hafnium triselenide (HfSe₃), ultrathin sheet
functional: TM
electron affinity (EA): 4.65 eV

GaInAg₂SeTe₃ (P1)
functional: PBEsol+D3(BJ)
remark: doubtful: it includes the strain energy of another functional's geometry
formation enthalpy: -0.15 eV atom⁻¹